{"compound": "AlZnLa₃S₇", "space_group": "#173", "method": "r2SCAN meta-GGA", "remark": "signs depend on the cell's orientation", "SHG tensor component d33 [pm/V]": 1.35}
{"compound": "Ir₅Ta₄Sb₅", "space_group": "#82", "method": "r2SCAN meta-GGA", "remark": "signs depend on the cell's orientation", "SHG tensor component d31 [pm/V]": 2.16, "SHG tensor component d14 [pm/V]": 0.31}